Calculated properties

AgIMnO₆ (No. 146); r2SCAN+U; ΔEf: -0.8 eV per atom
BiCsPbS₃ (No. 156); r2SCAN+rVV10; V/N: 29 Å^3/atom
NaGe (Cmcm); r2SCAN, from the Fermi surface; direction-averaged plasma frequency: 3.93 eV
BaB2O4 (C2/c); r2SCAN; ΔEf: -2.9 eV per atom
AuRa (No. 221); PBEsol; Allen–Dynes logarithmic average frequency: 5.3 meV; clean-limit London penetration depth: 45 nm; ξ_clean: 630 nm; λ⟨ω²⟩: 21 meV²
H₅Lu₂ (No. 166); r2SCAN+rVV10; ΔEf: -0.7 eV per atom
AuInNa₂ (No. 216); r2SCAN, from the optical spectrum; intraband plasma frequency: 6.03 eV
F₆LuNa₃ (No. 146); r2SCAN+rVV10; ΔEf: -3.5 eV per atom